We ran SevenNet-l3i5 (machine-learned potential) on intermetallic TiTa₂Al₂ (#127) and found that its G_VRH is 58.06 GPa, its polycrystalline Young's modulus (Hill) is 154.8 GPa, its C11 is 211.1 GPa, its C12 is 112.3 GPa, its C13 is 140.7 GPa and its C33 is 184.6 GPa.
We ran PET-OMAD-S (machine-learned potential) on AgAlSiTe₄ (#82) and found that its V/N is 30 Å³/atom.
We ran DFT-LDA on HfPtS₃Te (#156) (uniaxially strained by +4.5% along [0001]) (remark: doubtful: the gap is so narrow that the bands may be crossed or inverted) and found that its computed band gap is 0.1 eV.
We ran r²SCAN on intermetallic PdCu₂Sn₄ (#166) and found that its heat of formation is -0.1 eV per atom.
We ran DFT-LDA on a nanosheet of Sn₄Se₃Te (constrained to the Ge₄Se₃Te lattice) (remark: doubtful: the cells may differ in a second way, such as a distortion that only some of them made, so their differences needn't come from the stated change) and found that its computed band gap is 0.2 eV.
When HfV₂Se₆ (hafnium vanadium selenide) (#12) (constrained to the HfPt₂Se₆ lattice) is calculated with r²SCAN+rVV10, the mean nearest-neighbour (NN) spacing is 2.526 angstrom and the average distance from the V site to its 6 nearest neighbors is 2.549 angstrom.
When intermetallic VNi₅ (#65) is calculated with SevenNet-0 (machine-learned potential) (remark: without LO-TO splitting), the highest phonon wavenumber at q = 0 (without LO–TO splitting) is 278 cm^-1.
We ran GGA-PBEsol on Ca₂MgO₃ (calcium magnesium oxide) (#164) and found that its lowest Γ-point phonon frequency excluding acoustic modes (imaginary reported as negative) is 163.8 cm^-1, its mean clamped-ion dielectric constant is 3.748, its zero-frequency electronic refractive index (directional average) is 1.936 and its birefringence (ne − no) is -0.003.
We ran rMS-RPBEl on In₂AlGaP₂As₂ (#35) (remark: doubtful: it includes the strain energy of another functional's geometry) and found that its energy relative to the P2 ordering is 0.137 meV per atom.
When intermetallic Ru₆Al₄CuNi (#156) (constrained to the Ru₆Co₄CuNi lattice) is calculated with HSE, the D(E) averaged from about 0.4 eV below to about 0.4 eV above EF is 0.456 states/eV per atom.
We ran PET-OMAD-S (machine-learned potential) on Pb₆Se₅Te (#164) and found that its C44 is 40.95 GPa, its ν (Hill average) is 0.297, its isotropic aggregate VP is 3.000 km/s, its transverse elastic wave velocity in the polycrystal is 1.611 km/s and its θD^el is 173.9 K.
When MgCdZnSe₃ (magnesium cadmium zinc selenide) (#186) is calculated with GGA-PBEsol, the conduction-band effective mass is 0.10 m₀.